r²SCAN+rVV10 run on GaN(0001), with OH on three in four of the top Ga atoms and H2O on the rest, after replacing 5.7 OH per nm² by F, removal of one surface atom as GaF3(g), 1.05 nm² cell (remark: not checked against measurements; an upper bound; the polar slab has an unscreened field; the starting surface has a lower form) finished: removal energy (at the easiest site found, with any ligands taken from the surface) = 7.05 eV
r²SCAN+rVV10//rev-vdW-DF2 run on the reaction SiH2Cl2* → SiHCl2* + H* on Si-terminated C54-TiSi2(111) precovered with 10.3 Cl per nm², 1.36 nm² cell (remark: the same calculation in rev-vdW-DF2 missed its lab check on clean surfaces' barriers; the layer has a lower arrangement that the search missed; the surface itself rearranges; counts from the reactant's rearranged layer; the top may be too high, as its layer is in a higher form than the reactant's; may include a further rebuilding of the surface) finished: energy of the transition state relative to the gas-phase reactant = 1.32 eV
ωB97M-V//PBE0-D3(BJ) run on gas-phase reaction Si(CH3)3(OH) → Si(CH2)(CH3)2(OH) + H (remark: not checked against measurements) finished: reaction enthalpy at 298 K = 424.1 kJ/mol
RPBE//r²SCAN+rVV10 run on Si(100)-(2×1), with one H on each dimer atom, etch step (*Si)SiCl3 + Cl(g) → *Si• + SiCl4(g) (Cl• breaking the last Si-Si back bond; once the site has reacted with 2 HCl), 1.18 nm² cell (remark: not checked against measurements; its electronic state is in doubt) finished: desorption energy of the gaseous product = -0.27 eV